Computed values

[r²SCAN] sigma-9 (114)[11̄0] symmetric tilt grain boundary in bcc Mo containing Nb, one solute atom per 0.84 nm² (remark: not checked against measurements): surface segregation energy from a substitutional site in bulk Mo, solute at its most stable site on either fracture surface (negative if bound) = -0.15 eV
[r²SCAN] Si segregant at the Ti-terminated Mo(110)/TiN(111) coincidence interface, one solute atom per 0.98 nm², matched at 14:13 surface cells, rotated by 0.8°, TiN strained by 0.2% and -2.7% (remark: not checked against measurements; an idealized interface, with no sites tried inside the TiN): E_seg,FS (solute, bulk Mo substitutional site to Mo fracture surface, negative if bound) = -1.17 eV
[r²SCAN] Co at the Mo(110)/β-Si₃N₄(0001) coincidence interface, one solute atom per 1.05 nm², matched at 15:2 surface cells, rotated by 19.5°, Si3N4 strained by 3.6% and 1.5% (remark: not checked against measurements; an idealized interface, with no sites tried inside the Si3N4; includes a transfer of charge that parted faces wouldn't have): free-surface segregation energy of a solute from a substitutional site in bulk Mo to the Si₃N₄ fracture surface (negative if bound) = -1.05 eV
[r²SCAN] Mg segregant at the Al-terminated Mo(110)/α-Al₂O₃(0001) coincidence interface, one solute atom per 0.77 nm², matched at 11:4 surface cells, rotated by 7.1°, Al2O3 strained by 2.4% and -3.9% (remark: not checked against measurements; an idealized interface, with no sites tried inside the Al2O3; the cell's two interfaces act on each other across the thin layer): E_seg,FS (solute, bulk Mo substitutional site to Mo fracture surface, negative if bound) = -2.17 eV